Calculated properties

A neutral Ca vacancy (V_Ca) in Cs2CaBr4 (space group I4/mmm) (Ca-rich limit) was studied in r²SCAN+rVV10, where its ΔEf equals 7.87 eV.